Calculations on Se on C's site in C (space group Fd-3m) (charge -1, spin 1/2, about Cs symmetry, nucleus: C with 4 C at 1.52 to 1.56 Å, 2.54 Å from the atom with the most spin) with r²SCAN on HSE06 geometries (remark: this charge is never the stable one; probably depends on the cell's size; in a test radical the isotropic part was over 25% off the all-electron value) yield an isotropic ¹³C hyperfine coupling constant of 38.6 MHz and a b(¹³C) (where A∥ = a + 2b) of 0.57 MHz.